Calculated properties

PBEsol predicts that Zr2Nb2BiSb (Cmcm) has a bulk elastic modulus of 129 GPa.
PBEsol gives Ir4Ni5 (I4/mmm) a bulk elastic modulus of 296 GPa.
EAM (force field) gives AgAl8 (I4/mmm) a bulk elastic modulus of 86 GPa.
PET-OMat-S (machine-learned potential) gives MnCo5Ga2 (I4/mmm) a bulk elastic modulus of 160 GPa.